First-principles data

GaN(0001) with F:Ga(top) = 3:4, reaction Ga* + F* + Zn(C2H5)2(g) → Ga(C2H5)* + ZnF(C2H5)(g) at a top Ga atom (originally bonded to 3 N and 3 F), 1.40 nm² cell | HSE06-D3(BJ)//r2SCAN+rVV10 (remark: not checked against measurements; the polar slab has an unscreened field) | energy of reaction for ligand uptake -0.55 eV
SrF2 (111), reaction Sr(CF3COO)* + F* + CF3COOH(g) → Sr(CF3COO)2* + HF(g) at a top Sr atom (originally bonded to 7 F), 1.29 nm² cell | ωB97M-V//r2SCAN+rVV10 (remark: not checked against measurements) | energy of reaction for ligand uptake -0.20 eV